The recoil ejection of GeCl from the surface of Ge(100)-(2×1), with one Cl on each dimer atom (kick 50° from the outward normal at a random open azimuth to the group GeCl as a whole, which has 3 Ge-Ge bonds to the surface and whose Ge lies 2.03 Å below the highest atom, 1.28 nm² cell at 0 K) was studied in r2SCAN molecular dynamics (remark: not checked against measurements), where its outward kinetic energy left to the GeCl once it has escaped (estimated after a recoil of 10.4 eV) equals 0.19 eV and its outward kinetic energy left to the GeCl once it has escaped (estimated after a recoil of 10.97 eV) equals 0.38 eV.